Calculated properties

| compound | space group | method | remark | mixing energy relative to Au₂Ag₃ and Cu₂Ag₃ in the Immm structure [meV/atom] |
|---|---|---|---|---|
| CuAuAg3 | C2/c | vdW-DF-C09 | doubtful: it includes the strain energy of another functional's geometry | 2.514 |